Compound	Space group	Case	Method	Remark	Substitution energy E_sub [eV]
layered perovskite Rb2MgF4	-	Au-for-Mg substitution (AuMg), 1 in 5	RPBE	doubtful: it includes the strain energy of another functional's geometry	8.19
HfZrCN	R3m	P-for-C substitution (PC), 1 in 7	r2SCAN	-	1.38
Ti4GaAlC2	P-6m2	N substituting for C, 1 in 8	MACE-MPA-0 (machine-learned potential)	-	-1.81
Ga2AlAs2Sb	P3m1	Sn substituting for Al, 1 in 4	AM05	doubtful: it includes the strain energy of another functional's geometry	1.00
hexagonal Na3Sb	P6_3/mmc	Sr-for-Na substitution (SrNa) (11-fold site), 1 in 18	PET-OMat-S+D3(BJ) (machine-learned potential)	-	-0.37
Ga5Al3As8	P3m1	Ge-for-Ga substitution (GeGa) (site 5 of 5), 1 in 15	PBE+D3	doubtful: it includes the strain energy of another functional's geometry	1.11
KCl	-	Te-for-Cl substitution (TeCl), 1 in 16	PBE	doubtful: it includes the strain energy of another functional's geometry	3.79
PtSeTe	P3m1	Bi-for-Te substitution (BiTe), 1 in 9	PET-OMat-S (machine-learned potential)	-	0.09
MgHg4Te5	F222	In-for-Hg substitution (InHg) (site 1 of 2), 1 in 12	PBE	doubtful: it includes the strain energy of another functional's geometry	-0.05
β-HGaO2	-	Mg-for-Ga substitution (MgGa), 1 in 8	rSCAN	doubtful: it includes the strain energy of another functional's geometry	0.50
Ga3Te2Se	C2/m	Ge substituting for Ga (next to 1 Ga, 2 Se and 1 Te), 1 in 18	MACE-MPA-0+D3(BJ) (machine-learned potential)	-	0.78
Cu	-	Au on a lattice site (AuCu), 1 in 27	rVV10	doubtful: it includes the strain energy of another functional's geometry	0.11
LaN3O6	R3m	Hf substituting for La, 1 in 5	r2SCAN	-	3.13
SnGe3	P3m1	Ga-for-Ge substitution (GaGe) (next to 4 Ge), 1 in 27	LDA	doubtful: it includes the strain energy of another functional's geometry	-0.21
TeSe	P3_221	I-for-Se substitution (ISe), under +1.6% of biaxial strain in the (0001) plane, 1 in 12	LDA	-	0.21
Al2O3	R-3	P substituting for O, 1 in 24	PBEsol	doubtful: it includes the strain energy of another functional's geometry	8.76